First-principles data

low-cristobalite SiO2(101) (single-silanol coverage: 4.9 nm⁻²), band of the bend of OH bonded to Si (mixed with the Si-O stretch of OH bonded to Si; motion of the slab's own bonds; the lower in wavenumber of 2 such; one mode per cell) at the reacting site after the step Y-O-H* + HfCl4 → Y-O-HfCl3* + HCl (earlier: YCp3 binds at O-H and loses Cp as CpH, then H2O replaces the grafted group's Cp with OH, releasing CpH (twice)), cell area 1.6 nm²
functional: rev-vdW-DF2
remark: not checked against measurements; one OH had gained or lost an atom beforehand, which the equation doesn't show; the product may have lower forms; less sure, as it couples to atoms that were held
IIR per cell (E ⊥ surface): 15 km/mol

β-Si3N4(10-10) with 4.5 NH2 and 4.5 NH per nm², band of the Si-N stretch of NH2 bonded to Hf and Si (mixed with the wag of NH2 bonded to Si; 2 modes per cell) at the reacting site after the step N-H* + Hf(NMe2)4 → N-Hf(NMe2)3* + HNMe2, 1.3 nm² cell
functional: rev-vdW-DF2
remark: not checked against measurements; the product may have lower forms
IIR per cell (E ⊥ surface): 44 km/mol

bare Ir(111), band of the bend of IrH bonded to 9 Ir (the lower in wavenumber of 2 such; 3 modes per cell) at the reacting site after the step H2 → H* + H* (H2 dissociates at a bond to H), 1.0 nm² cell
functional: rev-vdW-DF2
remark: not checked against measurements; the product may have lower forms
IIR per cell (E ⊥ surface): 0.0 km/mol

hydroxylated m-HfO2(-111) surface (OH coverage: 2.3 nm⁻² terminal, 2.3 nm⁻² bridging), band of the O-H stretch of OH bonded to Hf (one mode per cell) at the reacting site before the step O-H* + Si2Cl6 → O-Si(SiCl3)Cl2* + HCl (SiCl3 = trichlorosilyl), cell area 1.3 nm²
functional: PBEsol
remark: not checked against measurements; rough, from few k-points
IR intensity per cell summed over both in-plane directions: 9.9 km/mol

H-terminated 4H-SiC(11-20) (apart from the reaction site), band of the bend of SiH bonded to three C (mixed with the Si-C stretch of C bonded to four Si; the highest in wavenumber of 3 such; one mode per cell) at the reacting site after the step SiH4(g) → SiH3* + H* (at two bonded surface atoms (bare Si and bare C)), cell area 1.1 nm²
functional: rev-vdW-DF2
remark: not checked against measurements; the product may have lower forms
IIR per cell (E ⊥ surface): 62 km/mol

hydrogen-terminated silicon (100)-(2×1) with one hydrogen atom at each end of every dimer, band of the C-C stretch of CH bonded to two C (mixed with the bend of CH bonded to two C; the 3rd highest in wavenumber of 3 such; one mode per cell) at the reacting site after the step Si-H* + CoCp2 → Si-C5H5* + CoH(C5H5), cell area 1.2 nm²
functional: rev-vdW-DF2
remark: not checked against measurements; the product may have lower forms
IIR per cell (E ⊥ surface): 0.1 km/mol

a-InGaZnO4 terminated by OH at an areal density of 6.9 nm⁻², band of the bend of OH bonded to two Zn (one mode per cell) at the reacting site after the step O-H* + TiCl4 → O-TiCl3* + HCl, cell area 1.2 nm²
functional: PBEsol
remark: not checked against measurements; one small patch, and a learned potential made the glass; the product may have lower forms
IIR per cell (E ⊥ surface): 0.2 km/mol

hydroxylated monoclinic ZrO2(001), with 7.5 bridging OH per nm², band of the O-H stretch of weakly hydrogen-bonded OH bonded to two Zr (2 modes per cell) at the reacting site after the step O-H* + HfCl4 → O-HfCl3* + HCl, 1.1 nm² cell
functional: rev-vdW-DF2
remark: not checked against measurements; the product may have lower forms
IIR per cell (E ⊥ surface): 70 km/mol

otherwise H-covered Ge(110), band of the bend of GeH bonded to three Ge (2 modes per cell) beside the reacting site before the step SiH2Cl2(g) → SiHCl2* + H* (at two bonded surface atoms (bare Ge and bare Ge)), 1.4 nm² cell
functional: PBEsol
remark: not checked against measurements
IIR per cell (E ⊥ surface): 1.2 km/mol

bare Ru(0001) surface, band of the symmetric Ru-Si stretch of SiH bonded to three Ru (one mode per cell) at the reacting site before the step SiH3* → SiH2* + H* (earlier: SiH4 dissociates at its bond to H), cell area 1.0 nm²
functional: rev-vdW-DF2
remark: not checked against measurements; other bonds also changed, which the equation doesn't show
IIR per cell (E ⊥ surface): 3.0 km/mol